First-principles data

## AgAt [F-43m], (110) surface plane, t_film = 14.1 Å
DFT (r2SCAN) results
remark: doubtful: the cells may differ in a second way, such as a distortion that only some of them made, so their differences needn't come from the stated change
CBM depth below vacuum: 4.50 eV

## Pt3Ag5 [R-3m], neutral Ag vacancy (site 3 of 3), 32-atom cell
HISS results
DOS within ~0.4 eV of EF: 0.281 states/eV per atom

## Co3Pt intermetallic [I4/mmm], neutral Pt-site vacancy (V_Pt), 32-atom supercell, Co-rich conditions
DFT-PBEsol results
remark: doubtful: it relaxed to a cell whose proportions differ from the given one's by over 8%
energy of formation: 2.41 eV

## As5In6N [Cm], Sn on the As site (Sn_As) (site 2 of 3), 1 of 15 replaced
B3LYP results
remark: doubtful
M_tot per cell: 0.500 μ_B
maximum site-projected spin moment: 0.130 μ_B